{"compound": "amorphous form of InGaZnO4", "system": "O atom (bonded to 1 In, 1 Ga and 1 Zn; 2.38 Å from the defect) at an O vacancy (charge +2; the missing O was bonded to 1 In and 2 Zn; nearest metals In at 2.2 Å, Zn at 2.4 Å, Zn at 2.5 Å, Ga at 2.7 Å and Ga at 2.8 Å)", "method": "LAK on r2SCAN geometries", "remark": "such values missed their lab check; a learned potential made the glass", "quadrupole coupling C_Q of ¹⁷O [MHz]": 5.32}